DFT results

formula, space group, functional, result
Nb2Cr2C3, "C2/m, #12", GGA-PBEsol, magnetic moment 0.00 μB per atom
ZrGe2O6, "P-31m, #162", r²SCAN, "r2SCAN phonon thermal conductivity in the a direction at 600 K from Boltzmann transport theory 8.44 W/m·K; lattice contribution to the thermal conductivity along b at 600 K (Boltzmann transport, r2SCAN meta-GGA) 8.44 W/m·K; lattice thermal conductivity κ_L in the c direction at 600 K from the phonon BTE with the r2SCAN functional 7.49 W/m·K; phonon mean free path at 50% cumulative lattice thermal conductivity at 600 K (BTE, r2SCAN) 18.9 nm; isotopically pure average lattice thermal conductivity at 600 K (r2SCAN, BTE) 8.20 W/m·K; fractional four-phonon contribution to the inverse lifetime of heat-carrying phonons at 600 K from Boltzmann transport theory at the r2SCAN level 4.9 %"
SiSe2, "I-42d, #122", "r²SCAN with the gap of HSE06, with independent particles", n_max at 1310 nm 2.60
Nb4SiTe4, "Pbam, #55", r²SCAN, mass per unit volume 5.99 g/cm3; formation energy ΔE_cp relative to the most competing phases -122 meV per atom; cohesive energy (E_coh) 5.11 eV per atom; DOS at the Fermi level 0.13 per eV per atom